First-principles data

We ran rVV10 on I4Br3F (space group Imm2) and found that its bulk modulus B is 14 GPa.